DFT results

With HSE, we obtain for CoSbSe in No. 198 a calculated least direct gap of 1.33 eV.
With HSE, we obtain for NaCuHgHfO4 in No. 57 a calculated least direct gap of 3.25 eV, a density of 7.26 g/cm³ and an energy above competing phases of 43 meV/atom.
With r²SCAN, we obtain for a (010) slab of Ti3AlGeSi4 in No. 36 a surface energy of 1.79 J/m².
Calculations on HfTi2O6 in Fddd with HSE yield a calculated least direct gap of 4.07 eV.
With r²SCAN, we obtain for a (001) slab of Zr3O3N2 in No. 15 a surface energy of 1.44 J/m².
With r²SCAN, we obtain for Ca3SiO5 (C3S) in No. 186 a shear modulus of 56 GPa and a Young's modulus of 142 GPa. Experiment gives Ca3SiO5 (phase not stated) a Young's modulus of 135 GPa.
Calculations on a neutral N vacancy in CaGd3N4 in No. 221 with r²SCAN yield a change of the net moment by a vacancy of 3 μB.
With r²SCAN, we obtain for CsTa12Ge3C6Cl6 in No. 189 a bulk modulus of 70 GPa.
With r²SCAN, we obtain for Sc3Hf4N8 in No. 166 a volume of 11.8 Å³ per atom.
Calculations on LiBaAl3N4 in I4/m with r²SCAN yield a volume of 12.1 Å³ per atom.
Calculations on the (11-1) surface of GdBi17Te17Se18S in P1 with r2SCAN+rVV10 yield a surface energy of 0.40 J/m².
With r²SCAN, we obtain for a (110) slab of chalcopyrite CaGeN2 a surface energy of 1.47 J/m².